Q: What does HSE06 on r2SCAN geometries give for a Zn atom (neighbours O at 1.91, 1.93, 2.00 and 2.16 Å; H at 1.67 Å; nearest metal Zn at 2.81 Å; 1.67 Å from the defect) at interstitial H (charge 0; as H on metal; nearest metals Zn at 1.7 Å, Zn at 1.7 Å, Ga at 2.8 Å, In at 3.1 Å and In at 3.2 Å) in a-InGaZnO₄ cooled at a rate of 3 × 10¹² K/s (remark: a learned potential made the glass; the structure isn't a minimum in HSE06; the isotropic part lacks core polarization; this form is never the stable one in HSE06)?
A: The isotropic HFCC of ⁶⁷Zn is -66.7 MHz, the ⁶⁷Zn hyperfine coupling Axx (smallest-magnitude principal value) is -55.6 MHz, the principal ⁶⁷Zn hyperfine coupling constant of intermediate magnitude is -58.7 MHz and the ⁶⁷Zn hyperfine tensor eigenvalue of greatest magnitude is -85.7 MHz.

Task: estimate the HSE06 on r2SCAN geometries result for a Zn atom (neighbours O at 1.85, 1.86 and 1.98 Å; nearest metal Zn at 2.73 Å; 2.29 Å from the defect) at an O vacancy (charge +1; the missing O was bonded to 1 Ga and 2 Zn; nearest metals Zn at 1.7 Å, Ga at 1.7 Å, Zn at 2.3 Å, Zn at 2.6 Å and Ga at 3.3 Å) in In-Ga-Zn oxide (amorphous, 1:3:6 metal atomic ratio) (remark: not checked against measurements; a learned potential made the glass; the isotropic part lacks core polarization; this form is never the stable one in HSE06).
Answer: isotropic HFCC of ⁶⁷Zn -6.4 MHz, ⁶⁷Zn hyperfine coupling Axx (smallest-magnitude principal value) -5.5 MHz, principal ⁶⁷Zn hyperfine coupling constant of intermediate magnitude -6.2 MHz and ⁶⁷Zn hyperfine tensor eigenvalue of greatest magnitude -7.6 MHz